Calculated properties

layer of Zn adatoms on the (111) surface of Cu (0.9 nm² surface supercell) was studied in harmonic free energies on rev-vdW-DF2 (remark: not checked against measurements; rough, and ignores reactions; a lower bound, as no denser layer was counted), where its equilibrium coverage (200 °C, under 10 Pa of Zn) equals 17.7 per nm², its equilibrium coverage (300 °C, under 10 Pa of Zn) equals 17.7 per nm² and its equilibrium coverage (400 °C, under 10 Pa of Zn) equals 17.7 per nm².

chlorine adatom layer on the CoSi₂(110) surface exposing both cobalt and silicon (1.21 nm² surface supercell) was studied in harmonic free energies on rev-vdW-DF2 (remark: not checked against measurements; rough, and ignores reactions), where its equilibrium surface coverage at 200 °C under 10 Pa of Cl₂ equals 9.9 per nm², its equilibrium surface coverage at 300 °C under 10 Pa of Cl₂ equals 9.9 per nm² and its equilibrium surface coverage at 400 °C under 10 Pa of Cl₂ equals 9.9 per nm².

F overlayer of adatoms on Si-terminated Mo₅Si₃(110) (1.01 nm² surface supercell) was studied in harmonic free energies on RPBE//rev-vdW-DF2 (remark: not checked against measurements; rough, and ignores reactions; a lower bound, as no denser layer was counted), where its equilibrium surface coverage at 200 °C under 10 Pa of F₂ equals 17.9 per nm², its equilibrium surface coverage at 300 °C under 10 Pa of F₂ equals 17.9 per nm² and its equilibrium surface coverage at 400 °C under 10 Pa of F₂ equals 16.9 per nm².

an adlayer of NH3 on Mo/Si-terminated tetragonal MoSi2(110) (1.25 nm² cell) was studied in harmonic free energies on RPBE//rev-vdW-DF2 (remark: not checked against measurements; rough, and ignores reactions), where its equilibrium surface coverage at 200 °C under 10 Pa of NH₃ equals 0.0 per nm², its equilibrium surface coverage at 300 °C under 10 Pa of NH₃ equals 0.0 per nm² and its equilibrium surface coverage at 400 °C under 10 Pa of NH₃ equals 0.0 per nm².

an adlayer of PF3 on Al-terminated RuAl(100) (1.07 nm² cell) was studied in harmonic free energies on optB88-vdW//rev-vdW-DF2 (remark: not checked against measurements; rough, and ignores reactions; a lower bound, as no denser layer was counted), where its equilibrium surface coverage at 200 °C under 10 Pa of PF₃ equals 2.8 per nm² and its equilibrium surface coverage at 300 °C under 10 Pa of PF₃ equals 2.8 per nm².

Within harmonic free energies on RPBE//rev-vdW-DF2, an adlayer of NH3 on Mo(110) (1.12 nm² cell) (remark: rough, and ignores reactions) is found to have an equilibrium surface coverage at 200 °C under 10 Pa of NH₃ of 0.0 per nm², an equilibrium surface coverage at 300 °C under 10 Pa of NH₃ of 0.0 per nm² and an equilibrium surface coverage at 400 °C under 10 Pa of NH₃ of 0.0 per nm².

Within harmonic free energies on optB88-vdW//rev-vdW-DF2, an adlayer of NH3 on Ni(111) (0.85 nm² cell) (remark: not checked against measurements; rough, and ignores reactions) is found to have an equilibrium surface coverage at 200 °C under 10 Pa of NH₃ of 0.0 per nm², an equilibrium surface coverage at 300 °C under 10 Pa of NH₃ of 0.0 per nm² and an equilibrium surface coverage at 400 °C under 10 Pa of NH₃ of 0.0 per nm².

the NO(ads) layer on TiSi₂(131) (C54 phase, Si/Ti-term., a < b < c) (1.11 nm² surface supercell) was studied in harmonic free energies on optB88-vdW//rev-vdW-DF2 (remark: not checked against measurements; rough, and ignores reactions; a lower bound, as no denser layer was counted), where its equilibrium surface coverage at 200 °C under 10 Pa of NO equals 8.1 per nm², its equilibrium surface coverage at 300 °C under 10 Pa of NO equals 7.2 per nm² and its equilibrium surface coverage at 400 °C under 10 Pa of NO equals 7.2 per nm².

Within harmonic free energies on optB88-vdW//rev-vdW-DF2, NH₃-covered Rh(211) (1.07 nm² surface supercell) (remark: rough, and ignores reactions) is found to have an equilibrium surface coverage at 200 °C under 10 Pa of NH₃ of 0.9 per nm², an equilibrium surface coverage at 300 °C under 10 Pa of NH₃ of 0.0 per nm² and an equilibrium surface coverage at 400 °C under 10 Pa of NH₃ of 0.0 per nm².

Within harmonic free energies on optB88-vdW//rev-vdW-DF2, layer of H adatoms on the (111) surface of Pt (1.29 nm² surface supercell) (remark: rough, and ignores reactions) is found to have an equilibrium surface coverage at 200 °C under 10 Pa of H₂ of 0.0 per nm², an equilibrium surface coverage at 300 °C under 10 Pa of H₂ of 0.0 per nm² and an equilibrium surface coverage at 400 °C under 10 Pa of H₂ of 0.0 per nm².

Within harmonic free energies on rev-vdW-DF2, a NH₃ adlayer on the Si-terminated PtSi(011) surface (axes b < a < c) (1.58 nm² surface supercell) (remark: not checked against measurements; rough, and ignores reactions) is found to have an equilibrium surface coverage at 200 °C under 10 Pa of NH₃ of 0.6 per nm², an equilibrium surface coverage at 300 °C under 10 Pa of NH₃ of 0.0 per nm² and an equilibrium surface coverage at 400 °C under 10 Pa of NH₃ of 0.0 per nm².

Within harmonic free energies on r2SCAN+rVV10//rev-vdW-DF2, NH₃-covered W(110) (1.14 nm² surface supercell) (remark: rough, and ignores reactions) is found to have an equilibrium surface coverage at 200 °C under 10 Pa of NH₃ of 0.9 per nm², an equilibrium surface coverage at 300 °C under 10 Pa of NH₃ of 0.0 per nm² and an equilibrium surface coverage at 400 °C under 10 Pa of NH₃ of 0.0 per nm².

AlF-covered Ru(0001) (1.02 nm² surface supercell) was studied in harmonic free energies on RPBE//rev-vdW-DF2 (remark: not checked against measurements; rough, and ignores reactions), where its equilibrium surface coverage at 200 °C under 10 Pa of AlF equals 11.8 per nm², its equilibrium surface coverage at 300 °C under 10 Pa of AlF equals 11.8 per nm² and its equilibrium surface coverage at 400 °C under 10 Pa of AlF equals 11.8 per nm².

the H/ZrSi₂(021) adatom layer (Si-terminated substrate, axes c < a < b) (0.92 nm² surface supercell) was studied in harmonic free energies on optB88-vdW//rev-vdW-DF2 (remark: not checked against measurements; rough, and ignores reactions), where its equilibrium surface coverage at 200 °C under 10 Pa of H₂ equals 1.1 per nm², its equilibrium surface coverage at 300 °C under 10 Pa of H₂ equals 0.0 per nm² and its equilibrium surface coverage at 400 °C under 10 Pa of H₂ equals 0.0 per nm².

an overlayer of O atoms on the mixed Ni/Si termination of NiSi(010) (axes chosen so that b < a < c) (1.16 nm² surface supercell) was studied in harmonic free energies on rev-vdW-DF2 (remark: not checked against measurements; rough, and ignores reactions; a lower bound, as no denser layer was counted), where its equilibrium surface coverage at 200 °C under 10 Pa of O₂ equals 17.3 per nm², its equilibrium surface coverage at 300 °C under 10 Pa of O₂ equals 17.3 per nm² and its equilibrium surface coverage at 400 °C under 10 Pa of O₂ equals 17.3 per nm².

an adlayer of NH3 on Si-terminated MnP-type RhSi(011) (axes b < a < c) (1.58 nm² cell) was studied in harmonic free energies on RPBE//rev-vdW-DF2 (remark: not checked against measurements; rough, and ignores reactions), where its equilibrium surface coverage at 200 °C under 10 Pa of NH₃ equals 0.0 per nm², its equilibrium surface coverage at 300 °C under 10 Pa of NH₃ equals 0.0 per nm² and its equilibrium surface coverage at 400 °C under 10 Pa of NH₃ equals 0.0 per nm².